DFT results

ScIrSi₃ (I4mm, #107) by r2SCAN -> electron occupation of the 3d subshell per scandium atom 1.9, occupied Sc 3d band center relative to the Fermi level -2.65 eV, electron occupation of the 5d subshell per iridium atom 8.2, occupied Ir 5d band center relative to the Fermi level -4.32 eV, electron occupation of the 3p subshell per silicon atom 2.8, occupied Si 3p band center relative to the Fermi level -4.84 eV
Sc₄NiIr₂Zn (R3̄m, #166) by r2SCAN -> electron occupation of the 3d subshell per zinc atom 9.9, occupied Zn 3d band center relative to the Fermi level -7.63 eV
Hf₂BBi (P6₃/mmc, #194) by r2SCAN -> electron occupation of the 6p subshell per bismuth atom 3.4, occupied Bi 6p band center relative to the Fermi level -3.35 eV
TaMnGe (P6̄2m, #189) by r2SCAN -> electron occupation of the 5d subshell per tantalum atom 4.2, occupied Ta 5d band center relative to the Fermi level -2.59 eV, electron occupation of the 3d subshell per manganese atom 5.8, occupied Mn 3d band center relative to the Fermi level -2.50 eV, electron occupation of the 4s subshell per germanium atom 1.3, occupied Ge 4s band center relative to the Fermi level -10.04 eV
YRh₂IrGa₄ (R3̄m, #166) by r2SCAN -> electron occupation of the 4d subshell per yttrium atom 2.1, occupied Y 4d band center relative to the Fermi level -2.14 eV, electron occupation of the 4d subshell per rhodium atom 8.4, occupied Rh 4d band center relative to the Fermi level -2.72 eV, electron occupation of the 5d subshell per iridium atom 8.1, occupied Ir 5d band center relative to the Fermi level -3.31 eV
C₂₄H₂₂Cl₂CoN₆O₂ (P1̄, #2) by r2SCAN+rVV10 -> electron occupation of the 2p subshell per nitrogen atom 3.6, VBM-referenced center of mass of the occupied N 2p partial DOS -5.41 eV, electron occupation of the 1s subshell per hydrogen atom 0.7, VBM-referenced center of mass of the occupied H 1s partial DOS -6.71 eV, electron occupation of the 3p subshell per chlorine atom 5.7, VBM-referenced center of mass of the occupied Cl 3p partial DOS -2.14 eV
NH₄HS₂O₇ (P2₁/c, #14) by r2SCAN+rVV10 -> electron occupation of the 2p subshell per oxygen atom 4.8, VBM-referenced center of mass of the occupied O 2p partial DOS -2.83 eV
AgAl5 (P-3m1) by r2SCAN -> electron occupation of the 4d subshell per silver atom 9.8, occupied Ag 4d band center relative to the Fermi level -5.82 eV, electron occupation of the 3p subshell per aluminum atom 2.1, occupied Al 3p band center relative to the Fermi level -4.44 eV